First-principles data

Formula; Symmetry; Functional; Result
ordered Ga0.2Al0.8Sb; Imm2, No. 44; r2SCAN+rVV10, from the elastic constants; "vL (polycrystal) 4.74 km s⁻¹; S-wave velocity VS of the polycrystalline aggregate 2.70 km s⁻¹; elastic Debye temperature 288 K"
Cd2InNaTe4; I-4, No. 82; r2SCAN+rVV10; ΔEf -0.59 eV/atom
CdGeLi2O4; Pmn2_1, No. 31; r2SCAN+rVV10; "shear modulus μ 37 GPa; Young's modulus of elasticity 97 GPa"
Bi2OTe2; P4/nmm, No. 129; vdW-DF-cx; net spin moment 0.00 Bohr magnetons per atom